- Li2TlAsS4 (#121): MACE-MPA-0 (machine-learned potential) bulk modulus 24 GPa
- Mg-Pt-Pd compound Mg2PtPd (#123): HSE bulk modulus 116 GPa
- Al5Bi3Se3 (aluminum bismuth selenide) (#25): GGA-PBEsol bulk modulus 30 GPa
- SnSiO4 (#20): SevenNet-0+D3(BJ) (machine-learned potential) bulk modulus 14 GPa